First-principles data

crystal & system & theory & remark & specific resistance added to the clean boundary's [fΩ m²] & specific resistance [fΩ m²] & mean electron reflection probability [%] & Landauer conductance per area [×10¹⁵ S/m²] \\
\hline
fcc Ir Σ3(112)[1-10] symmetric tilt GB with C solute & interstitial segregant, 2.76 atoms/nm² of boundary & r²SCAN + Landauer transport & this method missed its lab check on pure metals' clean boundaries; may not be converged & -0.024 & 0.550 & 52.4 & 0.9520 \\